ZrTiB4 in P6/mmm, (11-20) surface, 6.2 Å film by DFT (LDA) (remark: doubtful: it includes the strain energy of another functional's geometry) => γ_surf 4.20 J m-2
HfCaO3(11-20) surface in R-3, 8.3 Å film by DFT-r2SCAN => γ_surf 1.40 J m-2
PtY2Si(001) surface in P2_1/m, 21.9 Å film by DFT-r2SCAN => γ_surf 1.31 J m-2
SnMn3(0001) surface in P6_3/mmc, 8.5 Å film by PET-OMat-S (machine-learned potential) => γ_surf 1.38 J m-2
AlCoIrMg(110) surface in F-43m, 4.2 Å film by DFT-r2SCAN (remark: doubtful: it includes the strain energy of another functional's geometry) => γ_surf 1.61 J m-2
Zr3SiN(100) surface in Cmcm, 3.4 Å film by DFT-r2SCAN => γ_surf 1.96 J m-2
GaPdMg(100) surface in Pnma, 5.8 Å film by DFT-HSE06 (remark: doubtful: it includes the strain energy of another functional's geometry) => γ_surf 1.08 J m-2
Al3AuRh2Zr3(10-10) surface in P-62m, 6.3 Å film by MS-B86bl (remark: doubtful: it includes the strain energy of another functional's geometry) => γ_surf 2.06 J m-2
Zn2Hg2S3Se(010) surface in Cm, 6.0 Å film by SevenNet-0 (machine-learned potential) => γ_surf 0.21 J m-2
PdTi4(001) surface in I4/mmm, 8.5 Å film by PET-OMAD-S (machine-learned potential) => γ_surf 1.48 J m-2
CuIr2Sc3(100) surface in Cmmm, 4.6 Å film by DFT (LDA) (remark: doubtful: it includes the strain energy of another functional's geometry) => γ_surf 1.86 J m-2
BiInS2(010) surface in C2/m, 9.3 Å film by r²SCAN+SOC (remark: doubtful: it includes the strain energy of another functional's geometry) => γ_surf 0.40 J m-2
Ti3Ru2 in P4/mmm, (110) surface, 6.5 Å film by DFT-PBEsol => γ_surf 2.59 J m-2
Ir6MnTi5(001) surface in P2/m, 13.2 Å film by DFT-r2SCAN (remark: not the ground state) => γ_surf 2.08 J m-2
Ni3W(100) surface in I4/mmm, 3.5 Å film by MACE-MPA-0 (machine-learned potential) => γ_surf 2.48 J m-2
RbCsSb2S4(100) surface in C2, 7.9 Å film by DFT-r2SCAN => γ_surf 0.15 J m-2
Ti6Ga2As in P-62m, (10-10) surface, 12.1 Å film by AM05 (remark: doubtful: it includes the strain energy of another functional's geometry) => γ_surf 2.40 J m-2
Pt2Mo(100) surface in Immm, 9.6 Å film by HSEsol+SOC (remark: doubtful: it includes the strain energy of another functional's geometry) => γ_surf 2.74 J m-2
IrSbP(010) surface in P2_1/c, 9.3 Å film by TPSS (remark: doubtful: it includes the strain energy of another functional's geometry) => γ_surf 1.33 J m-2
PdCoAs6(110) surface in C2/m, 8.9 Å film by DFT-HSE06 (remark: doubtful: it includes the strain energy of another functional's geometry) => γ_surf 0.94 J m-2
MoCs2OCl5(100) surface in I4mm, 7.2 Å film by DFT (LDA) (remark: doubtful: it includes the strain energy of another functional's geometry) => γ_surf 0.16 J m-2
Al4Ni2NbTa(010) surface in Cm, 3.8 Å film by PET-OMat-S (machine-learned potential) => γ_surf 1.50 J m-2
Mn3Co4Ga in I4/mmm, (100) surface, 9.9 Å film by DFT-HSE06 (remark: doubtful: it includes the strain energy of another functional's geometry) => γ_surf 1.21 J m-2
Cd5SSeTe3(010) surface in Cm, 4.4 Å film by TM (remark: doubtful: it includes the strain energy of another functional's geometry) => γ_surf 0.28 J m-2
CuTbSb2(100) surface in P4/nmm, 4.3 Å film by PBEsol+SOC => γ_surf 0.84 J m-2
AuZr(001) surface in P4/nmm, 12.6 Å film by DFT-PBEsol => γ_surf 2.28 J m-2
PtMoTi3(001) surface in Cmcm, 6.6 Å film by DFT-HSE06 (remark: doubtful: it includes the strain energy of another functional's geometry) => γ_surf 2.39 J m-2
VTaN(11-20) surface in P3m1, 7.5 Å film by DFT-HSE06 (remark: doubtful: it includes the strain energy of another functional's geometry) => γ_surf 2.96 J m-2
CuGeAsS(11-20) surface in R3m, 7.6 Å film by DFT-PBEsol => γ_surf 0.61 J m-2
Sr2Ir in Fm-3m, (110) surface, 10.1 Å film by r²SCAN+D3(BJ)-ATM => γ_surf 0.80 J m-2
NpS2(001) surface in P4/nmm, 14.9 Å film by DFT (LDA) (remark: doubtful: it includes the strain energy of another functional's geometry) => γ_surf 0.78 J m-2
Pd3Mg2Sb(10-10) surface in P-3m1, 3.9 Å film by DFT-PBEsol => γ_surf 1.20 J m-2